DFT results

decomposition Al(CH3CH(CH2)CH3)3(a) → Al(CH3CH(CH2)CH3)2(a) + CH3CH(CH2)CH3(a) on pre-covered Al/Ni-terminated NiAl(110), 6.1 Cl nm⁻², 1.64 nm² cell by RPBE//rev-vdW-DF2 (remark: the saddle has no imaginary mode on a rigid slab; the layer rearranges into a higher form than its reference, and a lower one may exist; the search may have missed a lower arrangement of the layer; the saddle is mainly another motion than the bond's breaking) → energy of the transition state relative to the gas-phase reactant 1.76 eV